Simulation summary

According to r²SCAN, the Pd6AuIn5 (0 0 1) surface (space group Immm, no. 71) (d_slab = 20.5 Å) has a workfunction of 4.53 eV. According to PET-OMat-S (machine-learned potential), ordered Na0.625Li0.375 (space group Im-3m, no. 229) has a mean atomic volume of 30.5 Å³/atom. According to PBEsol, MoCr4 (space group I4/m) (remark: without LO-TO splitting) has a top zone-centre optical mode of 328 cm^-1. At the BEEF-vdW level, the (11-20) surface of Sc2Zr3Zn2 (space group R3m) (11.9 Å film) (remark: doubtful: it includes the strain energy of another functional's geometry) shows a γ_surf of 1.49 J m⁻². According to r2SCAN+rVV10, the neutral Cu vacancy (site 1 of 2) in MgCu2 (space group P63/mmc, no. 194) (36-atom simulation cell) has a N(E) within ~0.4 eV of EF of 0.364 states/eV per atom. According to HSE06, the RaAgPoF (1 0 1) surface (space group P4/nmm, no. 129) (d_slab = 8.4 Å) has a γ_surf of 0.36 J m⁻². According to v2-sregTM, the (110) surface of Zr2NbPd (space group P4/mmm) (9.5 Å film) has a workfunction of 4.09 eV. At the r²SCAN level, K substituting for Sr in perovskite SrHfS3 (space group Pnma) (1 in 8) shows an a of 7.091 Å, a lattice parameter b of 9.766 Å, a cell parameter along the c axis of 6.740 Å, a doped-site bond distance d_avg, averaged over the 8 nearest neighbours of 3.219 Å and a per-atom volume change ΔV/V0 of 0.204 %. At the optB88-vdW level, La2Ir2Ga3 (space group C2/m, no. 12) shows a formation energy from the elements of -0.68 eV per atom. At the BEEF-vdW level, the La2Sc (10-10) surface (space group R32, no. 155) (d_slab = 5.3 Å) shows a workfunction of 3.21 eV. According to rev-vdW-DF2, NiS6F2 (space group P-1, no. 2) (remark: doubtful) has an a of 4.020 Å. At the r²SCAN level, a neutral Pd self-interstitial in Pd12Sn3Bi (space group P4/mmm, no. 123) (32-atom supercell, referenced to the pure elements) (remark: doubtful) shows a formation energy E_f of 3.66 eV. At the rVV10 level, the neutral Se vacancy (next to 2 Co and 2 Ti) in TiCo2Se3 (space group P21/m, no. 11) (24-atom supercell, referenced to the pure elements) shows a formation energy E_f of 3.19 eV. At the SevenNet-0 (machine-learned potential) level, the neutral W vacancy (site 1 of 3) in W3MoS3Te5 (space group P1, no. 1) (24-atom supercell, referenced to the pure elements) (remark: doubtful: it includes the strain energy of another functional's geometry) shows a formation energy E_f of 1.72 eV. At the HSE06 level, SrSnS2 (space group Pmn21, no. 31) shows a calculated lowest direct bandgap of 0.948 eV and a harmonic mean of the directional hole effective masses of 0.170 m0. At the r2SCAN+D3(BJ) level, an As-on-O substitution (next to 1 W) in wolframite-type MgWO4 (on 1 of 16 sublattice sites) shows a calculated occupied-unoccupied gap of 0.865 eV. At the HISS level, the BaCaSn (0 1 0) surface (space group Pnma, no. 62) (d_slab = 7.9 Å) shows an electron affinity of 2.89 eV. According to LDA, a neutral Sn antisite on the Se site (next to 2 Sn and 1 Ti) in Ti2Sn2S5Se3 (space group Cm, no. 8) (24-atom supercell, referenced to the pure elements) (remark: doubtful: it includes the strain energy of another functional's geometry) has a formation energy E_f of -0.71 eV. At the PBEsol level, ordered Mg2Si0.5Ge0.5 (space group P4/mmm, no. 123) shows an isotropic shear modulus μ (Hill approximation) of 43.64 GPa, an aggregate Young's modulus Y (VRH) of 103.6 GPa, an E_mix (ref. Mg2Ge and Mg2Si, both Fm-3m) of -0.055 meV atom⁻¹, a polycrystalline Poisson's ratio ν (Hill average) of 0.186, a polycrystalline longitudinal sound velocity of 6.626 km/s and an isotropic aggregate VS of 4.114 km/s. At the HSE06 level, the MnFe2Ni (11-20) surface (space group P3m1, no. 156) (d_slab = 7.3 Å) shows a N(E) within ~0.2 eV of EF of 0.299 states/eV per atom, a spin polarisation near the Fermi level of -6.31 % and a maximum atom-resolved spin moment of 4.373 Bohr magnetons. According to PBEsol, Hf2ZrAgN (space group P4/mmm, no. 123) has a N(E) within ~0.4 eV of EF of 0.545 states/eV per atom. At the HSE06 level, an In-on-Hg substitution (site 2 of 2) in MgHgZnS3 (space group P3m1, no. 156) (on 1 of 8 sublattice sites) (remark: doubtful: a missing or small moment may come from starting with too little spin, or none) shows a calculated widest gap in the density of states around EF of 1.302 eV, a calculated occupied-unoccupied gap of 0.000 eV, a total spin moment ms of the cell of 0.000 Bohr magnetons and a maximum atom-resolved spin moment of 0.000 Bohr magnetons. According to r²SCAN, the La4Ag3Cu (1 1 0) surface (space group P4/mmm, no. 123) (d_slab = 10.5 Å) has a γ_surf of 0.79 J m⁻². According to PBEsol, Sc3RhAl3Si2 (space group P-62m) has a N(E) within ~0.2 eV of EF of 0.348 states/eV per atom, an isotropic shear modulus μ (Hill approximation) of 85.90 GPa, an aggregate Young's modulus Y (VRH) of 207.5 GPa, an elastic stiffness c11 of 216.2 GPa, an elastic stiffness c12 of 59.73 GPa and an elastic stiffness c13 of 75.43 GPa. At the HSE06 level, the neutral Sc vacancy (next to 8 Ag and 6 Sc) in Mg2Sc3Ag3 (space group C2/m, no. 12) (32-atom supercell, referenced to the pure elements) (remark: doubtful: it includes the strain energy of another functional's geometry) shows a formation energy E_f of 1.83 eV. According to EV93, an As-on-Fe substitution in FeSi (space group Pm-3m, no. 221) (on 1 of 16 sublattice sites) has a N(E) within ~0.4 eV of EF of 0.624 states/eV per atom. At the r²SCAN level, a sheet of In2Ga2S3Te3 shows a calculated widest gap in the density of states around EF of 0.467 eV and a calculated occupied-unoccupied gap of 0.467 eV. According to PBEsol, the K2MnHgCl6 (1 1 0) surface (space group P-1, no. 2) (d_slab = 14.4 Å) (remark: not the ground state) has an ionisation energy of 5.95 eV. At the PBEsol level, Zn3HgS3Te (space group Amm2, no. 38) (remark: doubtful: the gap is so narrow that the bands may be inverted) shows an effective mass of electrons of 0.08 m0. At the r2SCAN+D3(BJ) level, Zr2SeTe2S (space group Cm, no. 8) shows a mean atomic volume of 28.0 Å³/atom. At the PBEsol level, the UNCl (1 0 0) surface (space group P4/nmm, no. 129) (d_slab = 7.6 Å) shows a γ_surf of 0.99 J m⁻². At the LDA level, Rb2SiH5F (space group I4mm, no. 107) shows an effective mass of electrons of 0.56 m0.